## RuSi (Pm-3m), substitutional antimony impurity at the ruthenium site, element-rich limits at μ_i = μ_i(pure element) or where a vacancy formation energy reaches zero, other compounds neglected
optB86b-vdW on r²SCAN geometries results
remark: not checked against measurements; may not be converged with the cell's size
heat of solution of bulk antimony at the Ru-rich limit: 5.85 eV
heat of solution of bulk antimony at the Si-rich limit: 5.25 eV

## Sr-doped polar orthorhombic Hf0.5Zr0.5O2 (Pca2₁) with Sr on 3.12% of cation sites and charge-compensating vacancies on 1.56% of O sites, (001) thin film, in-plane biaxial strain -1%, one Zr16Hf15SrO63 quasirandom supercell, homogeneous ferroelectric switching with the path passing through the tetragonal polymorph
DFT-PBEsol results
remark: the same calculation in r2SCAN+rVV10 missed its lab check; real films switch at far lower fields
intrinsic switching field from the maximum slope of the energy path, forward: 10.3 MV/cm
backward intrinsic coercive field (maximum-slope estimate from the switching path): 6.9 MV/cm

## (10-10) TiB2 surface (P6/mmm), AlB2 structure type, 15.7 Å relaxed slab, surface cell 1×1, cleavage spacing 0.87 Å, B/Ti terminated faces, at the Ti-terminated surface the outermost Ti atom
DFT-r2SCAN results
remark: r2SCAN probably overstates the clean faces' magnetism
z − z_bulk (z along the outward surface normal): -0.12 Å
in-plane shift Δr_∥ from the bulk lattice site: 0.00 Å
net Bader charge: 1.29 e
shortest Ti-B interatomic distance: 2.282 Å

## hexagonal La2O3 (P-3m1), Ti on La's site, charge 0, spin 1/2, about Cs symmetry, nucleus: O with 1 Ti at 1.91 Å and 3 La at 2.50 to 2.58 Å, 1.91 Å from the atom with the most spin, mean of 2 alike
DFT-HSE06 results
Fermi contact hyperfine coupling a_iso of ¹⁷O: 3.99 MHz
uniaxial hyperfine constant b of the oxygen-17 nucleus (A∥ = a + 2b): -0.99 MHz
¹⁷O quadrupole coupling constant: -0.16 MHz
EFG asymmetry parameter η: 0.09
Voronoi atomic spin population ρ: -0.001 electrons
net s-electron spin within the atom's projector augmented-wave sphere: -0.001 electrons

## uncovered (111) face of platinum, Hf atom (bonded to 3 N and 5 C) of intact adsorbed HfCp(NMe2)3, coverage = 0.94/nm2
PBEsol ΔSCF on r²SCAN+rVV10 geometries results
remark: its lab check passed, but had no case like this; its calibration, in a metal, may not carry over; less sure for a transition metal in a compound
Hf 4f7/2 binding energy (referenced to the Fermi level, calibrated to one measured line): 15.87 eV

## wurtzite GaN (P63mc), interstitial As, charge +3, no free-carrier scattering, averaged over directions
PBEsol (partly with r²SCAN force constants) + T-matrix and Boltzmann transport results
remark: the same calculation in r2SCAN missed its lab check on dopants that give free carriers; the defect's scattering is probably a little low; rough, as it's largely extrapolated to long waves; rough, as an atom is too loosely held to be harmonic
lattice thermal conductivity (LTC) with 1 × 10^21 defects/cm^3 at T = 300 K: 17.6 W/(m·K)

## a bilayer of WSSe (Se-W-S from the bottom) on WSSe (S-W-Se from the bottom) in AbA BcB stacking, at +4% biaxial strain, sites lettered from the bottom, anions in capitals
HSE06 on r²SCAN+rVV10 geometries results
remark: not checked against measurements
VBM at Γ relative to the vacuum level above: -5.830 eV
layer-resolved VBM weight (layer 1, numbered bottom to top): 43 %
layer-resolved VBM weight (layer 2, numbered bottom to top): 57 %
E_C(K) − E_vac,top: -4.744 eV
layer 1 character of the conduction-band minimum (bottom layer = 1): 100 %
layer 2 character of the conduction-band minimum (bottom layer = 1): 0.00 %

## the reaction SiCl2I2* → SiClI2* + Cl* on Si/Ti-terminated Ti5Si3(0001)
rev-vdW-DF2 results
remark: this method missed its lab check; the program warned about an electronic state; it probably has a faster way to split; only an estimate, as no saddle converged; a reactant or product has no intact minimum
apparent activation barrier, referenced to the gas-phase reactant: -2.99 eV

## single Y adatom on clean InP(110)
r²SCAN+rVV10 results
remark: this method missed its lab check on metal adatoms; a lower site may have been missed; the adatom is metastable, as it's lower once it enters or rearranges the surface; it lies within the top layers, so is no ordinary adatom
adatom adsorption energy E_ads (gas-phase atom as zero, negative if bound): -4.864 eV

## Sc-doped polar orthorhombic Hf0.25Zr0.75O2 (Pca2₁) with Sc on 6.25% of cation sites and charge-compensating vacancies on 1.56% of O sites, unstressed, one Zr23Hf7Sc2O63 SQS, uniform polarization inversion, SA-type oxygen displacement across the cation planes, Pbcm structure on the path
DFT (LDA) results
remark: not checked against measurements
energy barrier for polarization reversal: 139.9 meV per formula unit
ΔE between final and initial polarization states, E_final − E_initial, with dopants kept on their original sites: 1.5 meV per formula unit
P_s along c (ΔP/2): 66.3 μC cm⁻²

## H interstitial defect in the vicinity of the orthorhombic Hf0.5Zr0.5O2(100)/a-Al2O3 interface, depth 6.5 Å in o-Hf0.5Zr0.5O2 (from interface 1), 1 O neighbours at q = +1, 1 Hf + 1 Zr neighbours at q = -1
DFT-HSE06 results
remark: one site in one model; a metastable level; the H stays a proton, with its electrons on the stack's own atoms; its depth differs with its charge; this method missed its lab check; includes rebonding
frozen-geometry 0 → +1 transition level above the valence-band top of orthorhombic Hf0.5Zr0.5O2: 4.12 eV
energy gained by relaxing the defect in charge state +1 from the geometry of charge state 0: 1.24 eV
configuration-coordinate difference ΔQ between the +1 and 0 charge states: 7.3 amu^½ Å

## monoclinic ZrO2 (P21/c), interstitial Zr, net spin 1 μB at charge +1 and 0 μB at charge 0
HISS results
remark: such values missed their lab check
E_rel (q = +1, from the q = 0 geometry): 0.68 eV
mean number of phonons emitted (Huang–Rhys factor) on relaxing in charge state +1 from the charge 0 geometry: 17
ħΩ (charge +1, +1/0 configuration coordinate): 30 meV
E_rel (q = 0, from the q = +1 geometry): 0.62 eV
mean number of phonons emitted (Huang–Rhys factor) on relaxing in charge state 0 from the charge +1 geometry: 15
ħΩ (charge 0, +1/0 configuration coordinate): 28 meV